Within r2SCAN+SOC, a Ca_Ti center in tetragonal Ti2Ag (I4/mmm, #139) (1 in 18) (remark: doubtful: it includes the strain energy of another functional's geometry) is found to have a substitution energy E_sub of 1.63 eV. A Bi_Hf center (next to 3 C and 3 N) in monoclinic Hf3Zr2C2N3 (C2/m, #12) (1 in 9) was studied in SCAN+rVV10, where its D(E) averaged from about 0.4 eV below to about 0.4 eV above EF equals 0.222 states/eV per atom.